* tetragonal Ru2Al3 (I4/mmm), free-standing (110) slab, 0.44 nm thick,, 2-layer slab: RPBE on rescaled r2SCAN geometries (remark: this method missed its lab check on elements' work functions) work function 4.46 eV